According to CCSD(T)//ωB97X-D3(BJ), dissociative electron capture by gaseous ReOCl to give ReCl⁻ and atomic oxygen (remark: not checked against measurements; some of this molecule's thresholds have a large triples correction; includes a large, rough spin-orbit shift) has a thermochemical threshold energy at 0 K of 4.90 eV. At the r²SCAN + T-matrix and Boltzmann transport level, Sc_{In} in bixbyite In2O3 in Ia-3 (In site with C2 symmetry, neutral charge state, defect concentration 1 × 10²⁰ cm⁻³) (remark: this method missed its lab check) shows a mean phonon-defect scattering rate (0.5 THz) of 0.0060 ns⁻¹, a mean phonon-defect scattering rate (1 THz) of 0.091 ns⁻¹, a mean phonon-defect scattering rate (1.5 THz) of 0.45 ns⁻¹, a mean phonon-defect scattering rate (2 THz) of 1.5 ns⁻¹, a mean phonon-defect scattering rate (3 THz) of 8.9 ns⁻¹ and a mean phonon-defect scattering rate (4 THz) of 27 ns⁻¹. According to HSE06 on r²SCAN geometries, an O atom (bonded to 2 In and 1 Ga; 2.85 Å from the defect) at an O vacancy holding one H (charge +1; as H on metal; the missing O was bonded to 3 In and 1 Zn; nearest metals In at 1.9 Å, Zn at 2.0 Å, In at 2.5 Å, In at 3.1 Å and Zn at 3.5 Å) in a-InGaZnO (In:Ga:Zn = 4:2:3) (remark: such values missed their lab check; a learned potential made the glass) has a quadrupole coupling C_Q of ¹⁷O of 4.04 MHz. At the r²SCAN ΔSCF level, the (P_{N} + As_{N}) complex in wurtzite GaN (charge 0, atom: P with 4 Ga at 2.19 to 2.21 Å, part of the defect) (remark: such values missed their lab check, which had only other elements) shows a core-level P 2p binding-energy shift (relative to P on Ga's site at charge +2) of -6.15 eV, an initial-state part of the P 2p shift (relative to P on Ga's site at charge +2) of -5.67 eV and a final-state (screening) part of the P 2p shift (relative to P on Ga's site at charge +2) of -0.48 eV. According to r²SCAN + SOC, ZrTiTe4 in P2/m (r2SCAN structure, axes b < c < a) (remark: without dispersion, so weakly bound layers or chains may lie too far apart) has a mean Fermi velocity of 3.75 ×10⁵ m/s. At the harmonic transition-state theory on r²SCAN+rVV10//rev-vdW-DF2 level, (CH3)3CNH2* → (CH3)3CNH* + H* on the Mo/N-terminated β-Mo2N(001) surface (remark: the same calculation in rev-vdW-DF2 missed its lab check on barriers) shows a log10 of the forward rate constant in s⁻¹ (200 °C) of 3.3, a log10 of the forward rate constant in s⁻¹ (300 °C) of 5.0, a log10 of the forward rate constant in s⁻¹ (400 °C) of 6.2, a log10 of the backward rate constant in s⁻¹ (300 °C, per site at unit coverages) of 1.7 and a log10 of the reaction probability per collision from the gas (300 °C) of 0.0. At the r²SCAN+rVV10 with PBEsol's Born charges and ε∞ level, perovskite SrTiO3:Ba (4 Ba_Sr per 8 f.u.) (one quasi-random cell, (001) film at 0% biaxial strain, space group Cc, pseudocubic axes a ≤ b, single domain at 0 K and fixed strain) (remark: this method missed its lab check; functionals disagree over twofold along one direction; for one orientation of the dopants; the cell is polar, so this may be a frozen ferroelectric's response; omits the quantum motion that keeps real SrTiO3 non-polar) shows a lowest principal static permittivity of 60.1, a middle principal static permittivity of 128 and a highest principal static permittivity of 136. According to rev-vdW-DF2, W substituting for one Mo atom at a depth of 4.6 Å in Si-terminated hexagonal MoSi2(10-11) has a height of W above the clean surface's top atoms of -4.56 Å, a displacement of W from the lattice site of 0.00 Å, a distance from W to the nearest Si of 2.55 Å, a Bader charge of W of 0.12 e and a largest displacement of a host atom of 0.01 Å.